Computed values

B20 chromium monogermanide in P213, +0.75% uniaxial strain along [111] by LDA → magnetic moment per atom 0.4 μB per atom
intermetallic FeCoPt2 in Pmmm by PBEsol → magnetic moment per atom 1.4 μB per atom